bare monoclinic HfO2(001), surface Hf atom (bonded to 6 O; 0.9 Å below the adsorbate-free surface's top heavy atom) beside reacted AlMe2(OiPr) (split into C4H10AlO (on Hf and O) and CH3 (on Hf)), coverage 0.95 per nm²
functional: r2SCAN on r2SCAN+rVV10 geometries
remark: the surface is metastable, as it has a lower form; other products may be lower
Bader charge on Hf in the ground state: 2.61 e
Bader charge on Hf in the core-hole state, including the charge of the hole: 2.74 e

hydroxylated α-Al2O3(1-102), with 4.1 terminal OH and 4.1 bridging OH per nm², Hf atom (bonded to 4 Cl, and to 3 O of the surface) of intact adsorbed HfCl4, coverage 0.82 per nm²
functional: r2SCAN on r2SCAN+rVV10 geometries
remark: a bond of the surface opens
Bader charge on Hf in the ground state: 2.52 e
Bader charge on Hf in the core-hole state, including the charge of the hole: 2.55 e
extra electrons in the adsorbate's Bader volumes with the core hole relative to the ground state (overestimate of charge transfer): 0.41